Computed values

Within HSE, Pd at the Co position (site 1 of 5) in IrCo9 [No. 187] (11.1% Pd) (remark: doubtful: the run may have ended in a false, metastable or unconverged electronic or spin state) is found to have a density of states within about 0.4 eV of the Fermi level of 0.299 states/eV per atom, a spin polarisation near the Fermi level of 5.71 %, a net spin moment of the cell of 17.03 μB and a largest spin moment on one atom of 2.333 μB. AgCuNiSn [No. 11] was studied in r²SCAN, where its shortest distance between two atoms equals 2.576 Å. Sb at the Al position in zinc-blende aluminum nitride (1 in 27) was studied in r2SCAN+rVV10, where its substitution energy equals 7.96 eV. Within DFT-LDA, a neutral vacancy on the In sublattice (site 4 of 5) in In5AlN6 [No. 156] (36-atom cell) is found to have a theoretical gap between filled and empty levels of 0.000 eV. Within r2SCAN+rVV10, Pt at the Au position in NiAu2 [No. 139] (1 in 18) (remark: doubtful) is found to have a spin polarisation near the Fermi level of -26.47 % and a net spin moment of the cell of 3.131 μB. Within r²SCAN, In at the Ge position (site 2 of 2) in Zn3Ga2Ge3N8 [No. 35] (1 in 6) is found to have a substitution energy of 1.27 eV. Bi at the Ge position in stannite CZGS [No. 121] (1 in 4) was studied in PET-OMat-S (machine-learned potential), where its substitution energy equals 1.25 eV. Cs4MgAsP [No. 160] was studied in GGA-PBEsol, where its volume equals 45.4 Å³ per atom. ordered ZrSe0.75S0.25 [No. 5] was studied in r²SCAN, where its energy of mixing from ZrS and ZrSe in the I41md structure equals 15.40 meV/atom. Within r²SCAN, RuNi6Zn [No. 123] is found to have a density of states within about 0.4 eV of the Fermi level of 1.326 states/eV per atom. ordered Sc4Al0.5In0.5BiN2 [No. 44] was studied in PET-OMAD-S (machine-learned potential), where its bulk modulus equals 105 GPa. Ru at the Be position in wurtzite beryllia [No. 186] (12.5% Ru) was studied in DD-r2SCANH, where its theoretical gap between filled and empty levels equals 5.520 eV. Sc6IrAg5 [No. 65] was studied in r²SCAN, where its lattice constant a equals 4.780 Å, its lattice constant b equals 14.40 Å, its lattice constant c equals 6.733 Å, its density equals 7.177 g/cm³, its mean distance to the nearest neighbour equals 2.862 Å and its shortest distance between two atoms equals 2.807 Å. Mg2MnI4Br2 [C2/m] was studied in DD-RSH-CAM, where its theoretical band gap equals 5.09 eV. Al substituting for In (site 1 of 2) in CsInBr3 [R-3] (1 in 6) was studied in DFT-LDA (remark: doubtful: it includes the strain energy of another functional's geometry), where its substitution energy equals -1.10 eV. Within r2SCAN+SOC, Ga4N2AsSb [P-4m2] (remark: doubtful) is found to have a density of states within about 0.4 eV of the Fermi level of 0.169 states/eV per atom. Within TASK, LaTiNi2Ge2 (11-20) [No. 164] (4.1 Å film) is found to have a density of states within about 0.2 eV of the Fermi level of 0.723 states/eV per atom. Within r2SCAN+SOC, neutral antisite Zr on the Hf sublattice in YHf2Zr3N6 [No. 2] (36-atom cell) is found to have a density of states within about 0.4 eV of the Fermi level of 0.294 states/eV per atom. Within HSE, a neutral W vacancy in Be12W [I4/mmm] (52-atom cell, Be-rich) (remark: doubtful: it includes the strain energy of another functional's geometry) is found to have a defect formation energy of 1.78 eV. A neutral vacancy on the Cd sublattice (next to 4 Te) in ordered Cd0.75Zn0.25S0.5Te0.5 [No. 25] (32-atom cell, from the pure elements) was studied in PET-OMat-S (machine-learned potential), where its defect formation energy equals 1.91 eV. Within r2SCAN+D3(BJ)-ATM, CaYO2Cl (010) [No. 12] (7.9 Å film) is found to have an ionization potential of 5.39 eV. Pd3AuCu2Sn8 [No. 6] was studied in r²SCAN, where its density equals 8.904 g/cm³, its mean distance to the nearest neighbour equals 2.671 Å, its lattice constant c equals 9.454 Å, its β of the conventional cell equals 105.2 °, its mean distance from Pd to its 8 nearest neighbours equals 2.759 Å and its mean distance from Au to its 8 nearest neighbours equals 2.828 Å. A freestanding sheet of Lu2SnCl2 [No. 164] (1 layer) was studied in HSE06+D3(BJ) (remark: doubtful: it includes the strain energy of another functional's geometry), where its energy of formation equals -1.51 eV per atom. Within r²SCAN, P at the Ge position in scheelite-type hafnium germanate (1 in 8) is found to have a theoretical widest gap near the Fermi level of 4.737 eV and a theoretical gap between filled and empty levels of 0.000 eV.